compound	symmetry	method	result
Ti2MoSeTe5	Cm	rVV10	V/N 27 Å³/atom
TaNbCrRu	#99	MACE-MPA-0 (machine-learned potential)	enthalpy of formation -0.2 eV per atom